Computed values

Crystal, System, Method, Remark, "ε(+2/+1) − E_VBM, a-In2O3 [eV]", "ε(+1/0) − E_VBM, a-In2O3 [eV]"
Al on In's site near the interface of amorphous HfO2 on amorphous In2O3, 3.0 Å into the amorphous In2O3 from interface 1, TASK, one site in one model; a metastable level in HSE06; the glass itself may hold the carrier; the same calculation in HSE06 missed its lab check, 1.14, 0.40